- PtIn2 (Fm-3m), Na substituting for In, 1 in 16: PET-OMat-S (machine-learned potential) substitution energy 0.4 eV
- monoclinic Y6AsBi5 (C2/m): SevenNet-l3i5 (machine-learned potential) G_VRH 23.23 GPa, modulus of elasticity (Hill average) 60.87 GPa, highest zone-center phonon frequency of the computed cell 149.2 1/cm, ν_VRH 0.310, aggregate compressional wave velocity V_P 3.367 km/s, polycrystalline shear wave velocity 1.766 km/s
- rhombohedral P4N3Cl11 (R3), As substituting for N (As_N), 1 in 6: HSE06 (remark: doubtful: two programs disagree under PBEsol) unit cell dimension c 16.63 angstrom
- D019 Mg3Y, neutral H interstitial (H_i), 24-atom cell, Mg-rich: r2SCAN E_form -0.5 eV